compound  space group  functional  result
triclinic Pd₂CoNi₃Sn₈  #1  DFT-r2SCAN  mean Co–neighbor distance (10 nearest neighbors) 2.679 Å
monoclinic Cu₂CoRhAl₇  #5  DFT-r2SCAN  mean Co–neighbor distance (10 nearest neighbors) 2.591 Å; mean Rh–neighbor distance (10 nearest neighbors) 2.617 Å
monoclinic Ni₂CoRu₃Si₄  #10  DFT-r2SCAN  mean Co–neighbor distance (10 nearest neighbors) 2.449 Å; mean Ru–neighbor distance (10 nearest neighbors) 2.506 Å